DFT results

Formula, Symmetry, System, Functional, Remark, Result
monoclinic indium germanate, -, -, DFT-r2SCAN, -, Ge–O nearest-neighbor distance 1.73 angstrom; In–O nearest-neighbor distance 2.13 angstrom
orthorhombic ZnScRhO₄(001) slab, Imma, "outermost layer half a layer of Rh₂O₄, subsurface Zn", DFT-r2SCAN, -, E − E_VBM of occupied surface states 0.44 eV; unoccupied surface-state position below the conduction band edge 0.32 eV; average surface stress (fxx + fyy)/2 (positive in tension) -0.2 N/m
orthorhombic Sr₃In₄Pb(001) slab, Cmcm, "outermost layer half a layer of SrPb, subsurface Sr", DFT-r2SCAN, -, E_surf 0.66 J/m^2
Ag2Al2Te3S, C2, "(11-1) surface, ending in Ag over Te, from the bulk band edges", r2SCAN+rVV10, -, E_vac − E_VBM 5.63 eV
trigonal Sr₃Ga₃SbSi₂O₁₄, P321, Ge on the Sb site, r2SCAN with HSE06 band edges, further charges may be stable, acceptor level (0/-1) above Ev 1.85 eV; acceptor level (0/-1) below Ec 3.66 eV
cubic SrLa₂O₄, Fd3̄m, "H interstitial, growth conditions giving the lowest defect formation energy", r2SCAN with HSE06 band edges, -, defect formation energy at mid-gap 0.69 eV
cristobalite-type boron arsenate, -, N on the O site, DFT-HSE06, further charges may be stable, acceptor level (0/-1) above Ev 3.64 eV; acceptor level (0/-1) below Ec 3.22 eV
tetragonal AgIn₃P₂Se₂, P4̄m2, "N on the Se site, growth conditions giving the lowest defect formation energy", r2SCAN+rVV10 with HSE06 band edges, -, defect formation energy at mid-gap 3.08 eV